Calculated properties

DD-PBE0 on HSE06 geometries run on β-Si3N4 (P63/m), Cr on Si's site, charge +1, spin 1/2, about Cs symmetry, nucleus: N with 3 Si at 1.72 to 1.74 Å, 3.38 Å from the atom with the most spin, mean of 2 alike finished: isotropic ¹⁴N hyperfine coupling a = -0.42 MHz, axial ¹⁴N hyperfine coupling b (A∥ = a + 2b) = -0.43 MHz, quadrupole coupling eQVzz/h of ¹⁴N = -2.17 MHz, net spin on the atom (in its Voronoi cell) = -0.009 electrons